compound  symmetry  system  theory  remark  result
surface reaction CHCHCCHCH_ads → CHCHCCH_ads + CH_ads over Mo(110)  -  -  optB88-vdW//rev-vdW-DF2  the same calculation in rev-vdW-DF2 missed its lab check  reaction barrier measured from the adsorbed reactant 0.67 eV
Ti2AlN  P63/mmc  averaged over orientations, single crystal with fully diffuse surfaces  r2SCAN + a Boltzmann size-effect model  not checked against measurements; its bulk resistivity comes from a calculation that missed its lab check  295 K resistivity of a square nanowire, 5 nm × 5 nm cross-section 46.3 micro-ohm cm; 295 K resistivity of a square nanowire, 10 nm × 10 nm cross-section 32.0 micro-ohm cm; 295 K resistivity of a square nanowire, 20 nm × 20 nm cross-section 24.9 micro-ohm cm; 295 K resistivity of a square nanowire, 50 nm × 50 nm cross-section 20.8 micro-ohm cm
Al0.75Sc0.25N:La (8.33 cat%), layered hexagonal structure with the layers fixed flat  -  +3% biaxial strain relative to the wurtzite phase's (0001) plane, one Al32Sc12La4N48 SQS cell  HSE06 on r2SCAN+rVV10 geometries  this method missed its lab check  calculated band gap E_g (counting any defect levels) 2.52 eV
Co(CH2CHCH)* → Co* + CH2CHCH* on the Co/Si-terminated CoSi(100) surface  -  -  harmonic transition-state theory on optB88-vdW//rev-vdW-DF2  the same calculation in rev-vdW-DF2 missed its lab check on barriers  log10 of the forward rate constant in s⁻¹ at 200 °C -1.7; log10 of the forward rate constant in s⁻¹ at 300 °C 0.8; log10 of the forward rate constant in s⁻¹ at 400 °C 2.6; log10 of the site-normalized backward rate constant in s⁻¹ at unit coverages, 300 °C 5.8
monoclinic ZrO2  P21/c  Ru on Zr's site, net spin 2 μB at charge +2 and 3 μB at charge +1  HSE06  the spin is unsure; a lower electronic state was found; from an extrapolated curve; such values missed their lab check  reorganisation energy λ for q = +2, starting at the q = +1 equilibrium geometry 1.05 eV; Huang-Rhys parameter for charge state +2, from the relaxed geometry of charge state +1 27
gaseous MnF4  -  name: manganese tetrafluoride  CCSD(T)//ωB97X-D3(BJ)  not checked against measurements; a large triples correction; spin-contaminated  ionization energy without geometry relaxation 12.92 eV; VDE of the anion 6.74 eV
an antiparallel bilayer of HfSe2 in AbC CbA stacking  -  at +2% biaxial strain, sites lettered from the bottom, anions in capitals  HSE06-D3(BJ) on r2SCAN+rVV10 geometries  not checked against measurements; sensitive to the layer spacing, which this method didn't relax  energy difference relative to the AbC AcB stacking configuration 116.68 meV per unit cell
amorphous InGaZnO_x (In/Ga/Zn molar ratio 3/1/1)  -  O atom (bonded to 1 In and 2 Zn; 2.95 Å from the defect) at interstitial H (charge +1; as a hydroxyl; nearest metals In at 2.6 Å, In at 2.6 Å, In at 3.0 Å, Ga at 3.2 Å and In at 3.8 Å)  r2SCAN  not checked against measurements; a learned potential made the glass; without the cell's charged background, about 0.2 eV higher per unit of positive charge; with the core hole its sign may differ  initial-state ΔBE(O 1s) vs. the O mean in the defect-free film -0.42 eV; defect-induced initial-state shift in the O 1s binding energy of the same atom 0.17 eV
4H-SiC(0001), with one H on each top Si atom, after adsorbing 1.0 O per nm²  -  0.98 nm² cell  r2SCAN+rVV10  from a provisional projection; on the hexagonally stacked one of this polytype's two terraces  initial-state average ICOHP of the back bonds to C left unbroken, for surface Si that gains 1 added O neighbors -7.02 eV; back-bond strength as mean ICOHP after modification, intact Si–C bonds of surface Si bonded to 1 added O -7.23 eV
AsH3 adsorbed on fluorinated monoclinic HfO2(-111), with 18.3 F per nm²  -  coverage 0.76 per nm², intact  r2SCAN+rVV10  the surface is metastable, as it has a lower form; a bond of the surface opens  slab deformation energy 0.37 eV; deformation energy of the adsorbate 0.08 eV; adsorbate-surface interaction energy relative to the deformed fragments -0.98 eV; non-local dispersion part of the adsorption energy -0.23 eV; zero-point vibrational energy difference upon adsorption 0.08 eV; highest adsorbate harmonic frequency 2287 1/cm
Ni2Al3  P-3m1  O trapped at a vacancy of Ni, O next to 4 Al, including the vacancy's formation, O taken from H2O with release of H2, removed Ni referred to the pure element  r2SCAN+rVV10 on rescaled r2SCAN geometries  not checked against measurements  solution energy without ZPE correction 0.85 eV; ΔE_sol (with r2SCAN ZPE correction) 0.61 eV
H interstitial segregant at the (103)[010] symmetrical tilt grain boundary in C11b-type MoSi2  -  1 solute atom per 0.99 nm²  RPBE  not checked against measurements  change in Griffith work of interfacial separation per solute atom (Rice-Wang, negative if embrittling), solute at the energetically preferred site on either fracture surface -1.31 eV